Calculated properties

Task: estimate the r2SCAN result for the (121) surface of SrAu3In3 in Pmmn (ending in In over 2 Au).
Answer: surface energy γ 0.68 J/m²

Task: estimate the r2SCAN result for the (10-14) surface plane of magnesium cyanamide (MgCN2) in R-3m (top layer N, then MgC).
Answer: surface energy γ 1.24 J/m²